Simulation summary

GaN (gallium nitride) in P63mc, No. 186, wurtzite structure, in compression along [2-1-10], other stresses relaxed / r2SCAN meta-GGA / strain energy at 0.8% compressive strain: 0.7 meV atom⁻¹ / strain energy at 2% compressive strain: 4.5 meV atom⁻¹ / strain energy at 4% compressive strain: 18.4 meV atom⁻¹ / strain energy at 6% compressive strain: 43.0 meV atom⁻¹ / strain energy at 8% compressive strain: 79.0 meV atom⁻¹ / strain energy at 10% compressive strain: 127.7 meV atom⁻¹
GaAs (gallium arsenide) in F-43m, No. 216, in hydrostatic tension / r2SCAN meta-GGA / E_strain at 0.8% mean linear strain: 2.8 meV atom⁻¹ / E_strain at 2% mean linear strain: 17.2 meV atom⁻¹ / E_strain at 4% mean linear strain: 64.0 meV atom⁻¹ / E_strain at 6% mean linear strain: 134.3 meV atom⁻¹ / E_strain at 8% mean linear strain: 223.0 meV atom⁻¹ / E_strain at 10% mean linear strain: 325.7 meV atom⁻¹
WSi2 in I4/mmm, C11b structure, in shear on (010) along [100], other stresses relaxed / r2SCAN meta-GGA (remark: past the first instability in r2SCAN) / strain energy at 17.5% shear strain: 255.2 meV atom⁻¹ / strain energy at 21% shear strain: 354.0 meV atom⁻¹ / strain energy at 24.5% shear strain: 461.8 meV atom⁻¹ / strain energy at 28% shear strain: 575.9 meV atom⁻¹ / strain energy at 29.8% shear strain: 633.6 meV atom⁻¹ / strain energy at 31.5% shear strain: 700.8 meV atom⁻¹
LiNbO3 (lithium niobate) in R3c, No. 161, LiNbO3-type structure, in biaxial tension in (10-10), equal strains in the plane, free along its normal / r2SCAN meta-GGA / strain energy Es at biaxial strain ε = 6.9%: 60.9 meV atom⁻¹ / strain energy Es at biaxial strain ε = 8%: 76.0 meV atom⁻¹ / strain energy Es at biaxial strain ε = 10%: 102.5 meV atom⁻¹
Si (silicon) in Fd-3m, No. 227, periodically ordered alloy containing 1 Ge_Si per 16 Si lattice sites, neutral Si15Ge cell of symmetry F-43m, in shear on (111) along [11-2], other stresses relaxed / r2SCAN meta-GGA / strain energy at 1.4% shear strain: 0.7 meV atom⁻¹ / strain energy at 3.5% shear strain: 4.5 meV atom⁻¹ / strain energy at 7% shear strain: 17.6 meV atom⁻¹ / strain energy at 10.5% shear strain: 38.2 meV atom⁻¹ / strain energy at 14% shear strain: 64.9 meV atom⁻¹ / strain energy at 17.5% shear strain: 96.7 meV atom⁻¹
Rh (rhodium) in Fm-3m, No. 225, in tension along [110], other stresses relaxed / r2SCAN meta-GGA / strain energy at 1% tensile strain: 1.7 meV atom⁻¹ / strain energy at 2.5% tensile strain: 10.4 meV atom⁻¹ / strain energy at 5% tensile strain: 37.4 meV atom⁻¹ / strain energy at 7.5% tensile strain: 74.2 meV atom⁻¹ / strain energy at 8.8% tensile strain: 94.2 meV atom⁻¹ / strain energy at 10% tensile strain: 114.3 meV atom⁻¹
Ta in Im-3m, in compression along [111], other stresses relaxed / r2SCAN meta-GGA (remark: past the first instability in r2SCAN) / strain energy at 22% compressive strain: 1159.4 meV atom⁻¹ / strain energy at 24% compressive strain: 1577.2 meV atom⁻¹ / strain energy at 26% compressive strain: 2111.8 meV atom⁻¹ / strain energy at 28% compressive strain: 2796.2 meV atom⁻¹ / strain energy at 30% compressive strain: 3661.5 meV atom⁻¹
CeO2 (ceria) in Fm-3m, No. 225, fluorite-type structure, in tension along [110], other stresses relaxed / r2SCAN meta-GGA (remark: past the first instability in r2SCAN) / strain energy at 15% tensile strain: 110.6 meV atom⁻¹ / strain energy at 17.5% tensile strain: 142.3 meV atom⁻¹ / strain energy at 20% tensile strain: 175.7 meV atom⁻¹ / strain energy at 22.5% tensile strain: 210.4 meV atom⁻¹ / strain energy at 25% tensile strain: 245.8 meV atom⁻¹ / strain energy at 27.5% tensile strain: 281.6 meV atom⁻¹
AlN (aluminum nitride) in P63mc, No. 186, wurtzite structure, in tension along [0001], other stresses relaxed / r2SCAN meta-GGA / strain energy at 15% tensile strain: 237.0 meV atom⁻¹ / strain energy at 15.8% tensile strain: 257.1 meV atom⁻¹ / strain energy at 17.5% tensile strain: 304.0 meV atom⁻¹ / strain energy at 20% tensile strain: 366.3 meV atom⁻¹
Al (aluminum) in Fm-3m, No. 225, in shear on (111) along [11-2], other stresses relaxed / r2SCAN meta-GGA (remark: past the first instability in r2SCAN) / strain energy at 17.5% shear strain: 46.2 meV atom⁻¹ / strain energy at 19% shear strain: 52.2 meV atom⁻¹ / strain energy at 21% shear strain: 60.3 meV atom⁻¹ / strain energy at 24.5% shear strain: 73.7 meV atom⁻¹
MoSi2 (molybdenum disilicide) in I4/mmm, No. 139, C11b structure, in uniaxial strain normal to (100), lateral lattice held / r2SCAN meta-GGA (remark: past the first instability in r2SCAN) / strain energy at 18% tensile strain: 404.0 meV atom⁻¹ / strain energy at 21% tensile strain: 516.8 meV atom⁻¹ / strain energy at 24% tensile strain: 629.7 meV atom⁻¹
RuAl (ruthenium aluminide) in Pm-3m, No. 221, in shear on (112) along [11-1], other stresses relaxed / r2SCAN meta-GGA (remark: run without spin, though a magnetic state lies lower at the highest stress) / strain energy at 1.4% shear strain: 0.8 meV atom⁻¹ / strain energy at 3.5% shear strain: 5.2 meV atom⁻¹ / strain energy at 7% shear strain: 21.3 meV atom⁻¹ / strain energy at 10.5% shear strain: 48.6 meV atom⁻¹ / strain energy at 14% shear strain: 87.1 meV atom⁻¹ / strain energy at 17.5% shear strain: 135.6 meV atom⁻¹